Simulation summary

r2SCAN+D3(BJ) predicts that CO$_{2}$ (Pbcn, no. 60) (at 3 GPa) (remark: doubtful) has a harmonic mean of the directional hole effective masses of 2.337 m_e.
LDA predicts that CsBrCl$_{2}$ (P6$_{3}$/mmc, no. 194) (+3% biaxial strain in the (0001) plane) (remark: doubtful) has a harmonic mean of the directional hole effective masses of 2.415 m_e.
SCAN predicts that In$_{2}$NaAgSe$_{4}$ (I-42m, no. 121) (remark: doubtful) has a harmonic mean of the directional hole effective masses of 0.391 m_e.
HSE06 predicts that MgGeN$_{2}$ (Cm, no. 8) (remark: doubtful) has a harmonic mean of the directional hole effective masses of 1.301 m_e.
r2SCAN+rVV10 gives Zn$_{5}$Be$_{2}$S$_{7}$ (R3m, no. 160) a harmonic mean of the directional hole effective masses of 0.557 m_e.
rev-vdW-DF2 predicts that PtZr$_{2}$HfSe$_{8}$ (P2/m, no. 10) (remark: doubtful: the gap is so narrow that the bands may be inverted) has a harmonic mean of the directional hole effective masses of 0.271 m_e.
LDA predicts that BiPbPO$_{6}$ (P312, no. 149) has a harmonic mean of the directional hole effective masses of 0.756 m_e, a Voigt–Reuss–Hill shear modulus of 42.09 GPa, a Hill-averaged Young's modulus of 112.4 GPa, an elastic constant C$_{11}$ of 232.4 GPa and an elastic constant C$_{12}$ of 143.7 GPa.
r2SCAN+rVV10 gives SnFe$_{4}$Hf$_{3}$ (R-3m, no. 166) a harmonic mean of the directional hole effective masses of 0.369 m_e.
LDA predicts that CaGeSe$_{2}$ (Fd-3m, no. 227) has a harmonic mean of the directional hole effective masses of 0.862 m_e, a Voigt–Reuss–Hill shear modulus of 38.88 GPa, a Hill-averaged Young's modulus of 96.71 GPa, an elastic constant C$_{11}$ of 158.3 GPa and an elastic constant C$_{12}$ of 15.23 GPa.
LDA gives C2H6Zn (P21/c) (at 6 GPa) a harmonic mean of the directional hole effective masses of 1.442 m_e.
TASK gives cubic CaF$_{2}$ (+0.5% uniaxial strain along [111]) a harmonic mean of the directional hole effective masses of 2.138 m_e.
r²SCAN gives NaLiBeGeSe4 (I-4) (+1% uniaxial strain along [001]) a harmonic mean of the directional hole effective masses of 0.642 m_e.
r2SCAN+rVV10 gives C$_{6}$H$_{6}$N$_{2}$O$_{2}$Te (P-1, no. 2) a harmonic mean of the directional hole effective masses of 2.115 m_e.
r²SCAN predicts that post-aragonite CaCO$_{3}$ (Pmmn, no. 59) (at 2 GPa) (remark: doubtful) has a harmonic mean of the directional hole effective masses of 1.404 m_e.
GGA-PBEsol gives Al$_{4}$Ga$_{2}$InP$_{7}$ (Imm2, no. 44) a harmonic mean of the directional hole effective masses of 0.328 m_e.
BEEF-vdW gives Pb$_{2}$Cd$_{3}$Se$_{4}$Te (R3m, no. 160) (remark: doubtful: the gap is so narrow that the bands may be inverted) a harmonic mean of the directional hole effective masses of 0.313 m_e.